{"formula": "alpha-MnMoO4", "case": "Ga incorporated on the Mn sublattice (site 2 of 2), 1 in every 4 substituted", "xc": "r²SCAN", "remark": "not the ground state", "total magnetic moment per cell [μB]": 16, "largest atomic spin magnetic moment [μB]": 4.234}